Calculated properties

DFT (LDA) predicts that Na2LaYTe4 (space group P2/m) has a V/N of 31 Å³/atom. SevenNet-l3i5 (machine-learned potential) gives ordered Hg0.25Mg0.75S0.75Te0.25 (space group R3m) a c44 of 14.02 GPa, a ν_VRH of 0.355, a polycrystalline longitudinal sound velocity of 4.122 km/s, a vt (polycrystal) of 1.953 km/s and a ΘD (elastic) of 219.6 K. DFT-r2SCAN gives ordered Ga0.8Al0.2As0.4Sb0.6 (space group Imm2) a cell parameter a of 4.213 Å, a unit-cell edge length b of 21.02 Å, a lattice parameter c of 5.952 Å, a theoretical density of 5.171 g/cc and an average nearest-neighbor distance ⟨dNN⟩ of 2.524 Å. DFT-r2SCAN predicts that InBiO4 (space group P2/c) has a V/N of 13 Å³/atom. PBEsol+D3(BJ) gives HgAlAsSe (space group R3m) a bulk modulus K of 67 GPa. DFT-PBEsol gives rock salt magnesia (+1.5% shear deformation between [001] and [110]) a strain energy per atom of 0.949 meV/atom and a shear stress τ of 2.167 GPa. AFQMC gives CsAgH4N2 (space group Pm) a cohesive energy Ec of 2.899 eV per atom. Stillinger-Weber (force field) predicts that Hg4CdSe2Te3 (space group Imm2) (+1% biaxial strain in the (010) plane) (remark: without LO-TO splitting) has a highest phonon wavenumber at q = 0 (without LO–TO splitting) of 227 cm⁻¹.